First-principles data

## rhombohedral CdGaSbTe [R3m]
PBEsol results
volume per atom: 31.2 A^3/atom